DFT results

crystal & theory & remark & mean coordination number & average nearest-neighbor bond length [angstrom] & formation energy per atom [eV atom⁻¹] & hydrostatic pressure [GPa] \\
\hline
amorphous C80B20 at 3.182 g/cm³ & r2SCAN+rVV10 & a learned potential made the glass & 3.99 & 1.564 & 0.532 & 17 \\